Calculations on the Ti_V defect in kagome-staircase nickel orthovanadate (1/4 substitution) with PBEsol+U yield a net spin magnetisation per cell of 11 μ_B and a maximum local spin moment of 1.768 μ_B.
With HSE06 hybrid DFT, we obtain for the (010) facet of orthorhombic FeCo3Ge (space group #63) (t_film = 14.1 Å) a magnetization M of 1.58 μB/atom.
Calculations on cubic Ca6SnO8 (space group #225) with HSE06 hybrid DFT yield a computed width of the largest electronic gap close to E_F of 4.862 eV and a computed E_LUMO − E_HOMO of 4.862 eV.
Calculations on the V_Zr⁰ defect in tetragonal ScZr2Zn3 (space group #123) (vs. pure elements, 24 atoms/cell) with mBEEF (remark: doubtful: it includes the strain energy of another functional's geometry) yield a formation energy of 2.19 eV.
With HISS, we obtain for the (010) facet of monoclinic Zr3C2O (space group #12) (t_film = 14.7 Å) (remark: doubtful: it includes the strain energy of another functional's geometry) a γ_surf of 2.50 J m-2.
Calculations on the Nb_In defect in thortveitite-type indium disilicate (1/6 substitution) with PBEsol+SOC yield a net spin magnetisation per cell of 1.919 μ_B, a maximum local spin moment of 1.281 μ_B and a magnitude of the largest atomic orbital magnetic moment of 0.059 μ_B.
With DFT (PBEsol), we obtain for a neutral Zn-on-Mg antisite (site 1 of 2) in Mg2CdZn5O8 (space group P3m1) (48-atom cell, from the pure elements) a formation energy of 2.34 eV.
With DFT (PBEsol), we obtain for the (010) surface of Hf2NbWC4 (space group C2/m) (4.7 Å film) a DOS within ~0.2 eV of E_F of 0.510 states/eV per atom.